Calculated properties

crystal, case, functional, remark, band position (harmonic approximation) [cm^-1]
"SiO2(101) (α-cristobalite, 4.9 single silanols/nm²)", "band of the Si-O stretch of O bonded to Ru and Si (one mode per cell) at the reacting site after the step O-H* + RuCp2 → O-Ru(C5H5)* + CpH, supercell cross-section 1.6 nm²", rev-vdW-DF2, such values missed their lab check in r2SCAN+rVV10; the product may have lower forms, 981